Simulation summary

Ba3Pb2(BO3)3Br in C222_1 / r2SCAN + SOC / valence-band spin splitting: 0.00 meV / valence-band spin-splitting coefficient α: 0.07 eV Å / conduction-electron spin splitting: 240 meV / conduction-band spin-splitting coefficient α: 0.70 eV Å
Cu2NiAl in P4/mmm / DFT (r2SCAN) / Fermi-level DOS projected onto Cu 3d orbitals (per eV per Cu atom): 0.16 / Fermi-level DOS projected onto Ni 3d orbitals (per eV per Ni atom): 0.80 / Fermi-level DOS projected onto Al 3p orbitals (per eV per Al atom): 0.54
La5Ni5Zn2 in C2/m / DFT (r2SCAN) / average Bader volume of La: 23.6 Å³ / average Bader volume of Ni: 21.0 Å³ / average Bader volume of Zn: 19.1 Å³
PbPdTeO6 in P-31c / DFT (r2SCAN) / energy spacing of the two uppermost valence bands: 0.18 eV
C9H9Br2CuN2 in C2/m / r2SCAN+rVV10 / stiffness coefficient c44: 2.0 GPa / stiffness coefficient c55: 16.5 GPa / stiffness coefficient c66: 4.6 GPa / stiffness coefficient c15: 3.0 GPa / stiffness coefficient c25: -0.6 GPa / stiffness coefficient c35: -0.4 GPa
Y3Ir2PdIn3 in P-62m / DFT (r2SCAN) / interband imaginary permittivity ε″ at 0.5 eV: 59 / interband imaginary permittivity ε″ at 0.75 eV: 50 / interband imaginary permittivity ε″ at 1 eV: 34 / interband imaginary permittivity ε″ at 1.25 eV: 27 / interband imaginary permittivity ε″ at 1.5 eV: 21 / interband imaginary permittivity ε″ at 2 eV: 14
Zr3Rh4Ge4 in Immm / DFT (r2SCAN) / n(Ge 4p) per atom summed over filled states: 2.9 / Ge 4p-band center vs. E_F (occupied states): -3.73 eV
La2CuGaS5 in Cmc2_1 / DFT (r2SCAN) / electron density-of-states effective mass: 1.7 mₑ / effective density of states in the conduction band at room temperature: 5.6e+19 cm^-3 / CB1–CB2 separation: 0.16 eV / m_h: 1.4 mₑ / hole DOS effective mass: 2.1 mₑ / effective density of states in the valence band at room temperature: 7.6e+19 cm^-3